First-principles data

According to DFT-HSE06, Cu2LaMg [P6_3/mmc] has a density of states within about 0.4 eV of the Fermi level of 0.593 states/eV per atom.
According to DFT (LDA), Sn4Ni2Au2PdCu [P3m1] (1:1 superlattice) has a density of states within about 0.4 eV of the Fermi level of 0.354 states/eV per atom.
At the WC level, MnMgSe2 [P4/mmm] (1:1 superlattice) (remark: not the ground state) shows a density of states within about 0.4 eV of the Fermi level of 0.298 states/eV per atom, a spin polarisation near the Fermi level of -26.71 % and a largest spin moment on one atom of 4.073 μB.
According to MN12-SX, Y3PSb2 [I4/mmm] has a density of states within about 0.4 eV of the Fermi level of 0.073 states/eV per atom.
At the HSE12s+SOC level, IrRuLaAsSi [P4mm] (1:1 superlattice) shows a density of states within about 0.4 eV of the Fermi level of 0.333 states/eV per atom.
According to DFT-r2SCAN, AgRuMg2 [P4/mmm] has a density of states within about 0.4 eV of the Fermi level of 0.484 states/eV per atom.
At the optPBE-vdW level, InCuPtZr [P4_2/mmc] shows a density of states within about 0.4 eV of the Fermi level of 0.445 states/eV per atom.
According to DFT-PBEsol, Zr4Co4NiPd [Pmmm] (1 + 1 superlattice) has a density of states within about 0.4 eV of the Fermi level of 1.062 states/eV per atom.